In experiments on TiN (Fm-3m), the work function is 3.74 eV. When the (153) facet of titanium mononitride (TiN) in Fm-3m, no. 225 (unreconstructed, vicinal to Ti-terminated (111), lowest-energy step-edge termination (PBEsol, midway chemical potentials), least-coordinated atom Ti with 3 neighbours, 1 excess N atom per period relative to bulk and terraces) is calculated with r2SCAN+rVV10 on rescaled PBEsol geometries (remark: not checked against measurements; run without spin, though a magnetic state lies lower), the work function is 3.40 eV. When Pt (fcc, Fm-3m) is measured, the work function is 5.32 eV. We ran RPBE on rescaled PBEsol geometries on the (465) facet of platinum (Pt) in Fm-3m, no. 225 (stepped surface with (111) terraces, unreconstructed) (remark: not checked against measurements) and found that its work function is 5.49 eV. We ran RPBE on rescaled PBEsol geometries on the (597) facet of cobalt disilicide (CoSi2) (CaF2 type, unreconstructed, vicinal of (111), intact Si-Co-Si terrace layer, 2nd lowest-energy edge (PBEsol, midpoint μ), min. CN = 5 at Si, stoichiometric) (remark: not checked against measurements) and found that its work function is 4.79 eV. We ran r2SCAN on cleavage along a (111) plane decorated with O interstitials in iridium (Ir) in Fm-3m, no. 225 (1 O per 4 primitive in-plane unit cells (planar density 3.91 × 10¹⁴ cm⁻²), electrically neutral cell, cleaved between layers initially 2.22 Å apart, O on the relaxed fracture surface) and found that its work function (of the face with O) is 5.81 eV.